Calculated properties

crystal	space group	method	ΔE_mix vs. P4/mmm Pd5Au and P4/mmm Pd5Ag [meV/atom]
AuAgPd10	P4/mmm	EAM (force field)	0.995